{"compound": "SrAl₃", "space_group": "#194", "system": "N interstitial defect", "method": "DFT (r2SCAN)", "volume that one added N atom takes up [Å³]": 1.7, "change of the cell's net moment with one N atom added [μB]": 0.00}